DFT results

- InGaZnO4 quenched into the amorphous state at 3 K ps⁻¹, O atom (bonded to 1 In and 2 Ga at 1.86 to 2.11 Å), defect-free, quenched sample 7: LAK on r2SCAN geometries (remark: such values missed their lab check; a learned potential made the glass) oxygen-17 quadrupolar coupling C_Q 5.38 MHz
- a-In–Ga–Zn–O with cation ratio In:Ga:Zn = 1:2:1, O atom (bonded to 2 Ga and 1 Zn at 1.82 to 2.07 Å), defect-free, quenched sample 1: r2SCAN meta-GGA (remark: such values missed their lab check; a learned potential made the glass) oxygen-17 quadrupolar coupling C_Q 5.56 MHz, asymmetry η_Q of the quadrupole coupling tensor 0.85
- amorphous In-Ga-Zn oxide (In:Ga:Zn = 4:1:1), O atom (bonded to 4 In; 2.71 Å from the defect) at interstitial H (charge -1; as H on metal; nearest metals In at 1.8 Å, In at 2.0 Å, In at 2.9 Å, In at 3.0 Å and Ga at 3.0 Å): LAK on r2SCAN geometries (remark: such values missed their lab check; a learned potential made the glass; usually not the lowest form at this charge) oxygen-17 quadrupolar coupling C_Q -1.86 MHz
- a-In–Ga–Zn–O with cation ratio In:Ga:Zn = 1:1:2, O atom (bonded to 1 Ga and 2 Zn at 1.83 to 1.95 Å), defect-free, quenched sample 4: LAK on r2SCAN geometries (remark: such values missed their lab check; a learned potential made the glass) oxygen-17 quadrupolar coupling C_Q 4.61 MHz